{"formula": "C11H8Cl2N2OS", "sg": "P-1", "xc": "r²SCAN+rVV10", "electron band mass [mₑ]": 7.40}
{"formula": "AlHf4N2", "sg": "Cmcm", "xc": "r2SCAN", "single-crystal elastic constant C11 [GPa]": 305, "single-crystal elastic constant C12 [GPa]": 126, "single-crystal elastic constant C13 [GPa]": 120, "single-crystal elastic constant C22 [GPa]": 283, "single-crystal elastic constant C23 [GPa]": 140, "single-crystal elastic constant C33 [GPa]": 303}
{"formula": "LaK2CsCl6", "sg": "R3", "xc": "r²SCAN+rVV10", "atomic volume [Å3/atom]": 36.2}
{"formula": "Pt2LaSrGe4", "sg": "Amm2", "xc": "r2SCAN", "ρ × λ (worst axis) [×10⁻¹⁶ Ω m²]": 50.4}
{"formula": "Ca12Bi4N3Se", "sg": "Im-3m", "xc": "r²SCAN+rVV10", "atomic volume [Å3/atom]": 25.1}
{"formula": "CePt2Si2", "sg": "P4/nmm", "xc": "r2SCAN", "ρ × λ (worst axis) [×10⁻¹⁶ Ω m²]": 28.2}
{"formula": "CrMg2LaH8", "sg": "P-3m1", "xc": "HSE06", "computed smallest valence-to-conduction band separation at the same k-point [eV]": 1.95}
{"formula": "C8H7KO2Se", "sg": "P21/c", "xc": "r²SCAN+rVV10 shifted to the HSE06 gap", "long-wavelength refractive index": 1.81, "high-frequency dielectric constant": 3.29, "refractive index n (λ = 589 nm)": 1.87, "birefringence in the long-wavelength limit": 0.108, "birefringence at 589 nm": 0.118, "Abbe number V_d": 19}